Simulation summary

Calculations on tetragonal Co4Sn6Y (space group I-42m) with PET-OMat-S (machine-learned potential) yield a lowest ω_opt(Γ) (< 0 if imaginary) of 58.61 1/cm.
With HSE12s, we obtain for Ba on the Sr site in monoclinic PPt3Sr (space group C2/m) (1 out of 6) (remark: doubtful: the cells may differ in a second way, such as a distortion that only some of them made, so their differences needn't come from the stated change) a density of electronic states g(E) within roughly 0.4 eV on either side of the Fermi level of 0.237 states/eV per atom.
With r²SCAN, we obtain for a rhombohedral AuMg4Zn3(10-10) slab (space group R-3m) (t_film = 6.6 Å) a work function of 3.99 eV.
Calculations on a tetragonal LaPt2SiZn(100) slab (space group P4/nmm) (t_film = 8.4 Å) with vdW-DF2 (remark: doubtful: it includes the strain energy of another functional's geometry) yield a surface energy γ of 0.78 J m⁻².
With HSE, we obtain for Al substituting for Sn (site 5 of 5) in Y2Rh3Sn5 (space group P21) (1 in 20) a density of electronic states g(E) within roughly 0.4 eV on either side of the Fermi level of 0.348 states/eV per atom.
With PET-MAD-S 1.6 (machine-learned potential), we obtain for monoclinic C5Mo6 (space group C2/m) a formation energy per atom of -0.05 eV per atom.
Calculations on a rhombohedral CaFNSr(11-20) slab (space group R3m) (t_film = 10.8 Å) with r²SCAN yield an E_vac − E_CBM of 1.56 eV.
Calculations on Li on the Pd site in trigonal NiPdSr6 (space group P-31c) (1 out of 4) with r2SCAN+rVV10 (remark: doubtful: the moment doesn't fit the electron count, so bands are partly filled on this k-mesh) yield a total magnetic moment per cell of 0.778 μ_B and a largest local magnetic moment (spin contribution) of 0.174 μ_B.
Calculations on monoclinic Ge4Ni3Pt (space group Pm) with GGA-PBEsol yield a volume per atom of 13.9 Å^3/atom.
Calculations on a tetragonal Fe3LaTa2(110) slab (space group P4/mmm) (t_film = 8.6 Å) with HISS (remark: doubtful) yield a work function of 3.52 eV.
With DFT-LDA, we obtain for a rhombohedral Ni2Se3(0001) slab (space group R-3c) (t_film = 10.4 Å) a work function of 5.22 eV.
Calculations on O on the F site (site 6 of 6) in a sheet of CuF12V2 (doped with 8.33% oxygen) with HISS yield a calculated largest eigenvalue gap in the neighborhood of the Fermi level of 2.861 eV, a calculated energy of the lowest unoccupied state relative to the highest occupied state of 2.861 eV, a total magnetic moment per cell of 2 μ_B and a largest local magnetic moment (spin contribution) of 1.285 μ_B.
With r²SCAN, we obtain for a tetragonal F8Fe2Mn(101) slab (space group I-42m) (t_film = 13.0 Å) (remark: not the ground state) an E_vac − E_CBM of 7.26 eV.
With r2SCAN+SOC, we obtain for tetragonal AlAu2CaGa (space group I-4m2) (remark: doubtful: it includes the strain energy of another functional's geometry) a formation energy per atom of -0.66 eV per atom.
With mBEEF, we obtain for the (110) surface of ZrPdAg (space group I4mm) (7.4 Å film) a work function of 4.25 eV.
Calculations on monoclinic As2Ca4CdMgP2 (space group Cm) with r²SCAN yield a formation energy per atom of -1.18 eV per atom.